KLiZnTe$_2$(100) surface in C2/m, 18.0 Å thick film by DFT-PBEsol -> surface energy per unit area 0.32 J/m^2
Ti2MoAu in Fm-3m, (110) surface, 8.9 Å film by EAM (force field) -> surface energy per unit area 1.33 J/m^2